C_Si substitutional defect at the (131) twin boundary in C54-type TiSi2, A = 0.73 nm² per solute, unit cell set with c > b > a / PBEsol (remark: not checked against measurements; the solute relaxes over 1 Å off that site) / ΔE_seg for the lowest-energy segregation site, bulk TiSi2 substitutional reference (negative = attractive) -1.38 eV